Simulation summary

At the r2SCAN level, ZnMn₄Zr₅ (P4/mmm) shows a 11 component of the elastic stiffness tensor in Voigt notation of 164 GPa, a 12 component of the elastic stiffness tensor in Voigt notation of 34.8 GPa, a 13 component of the elastic stiffness tensor in Voigt notation of 71.0 GPa, a 33 component of the elastic stiffness tensor in Voigt notation of 120 GPa, a 44 component of the elastic stiffness tensor in Voigt notation of 69.7 GPa and a 66 component of the elastic stiffness tensor in Voigt notation of 38.5 GPa.

At the r2SCAN level, Zr3Au4Ga2 (C2/m) shows a 46 component of the elastic stiffness tensor in Voigt notation of -14.3 GPa.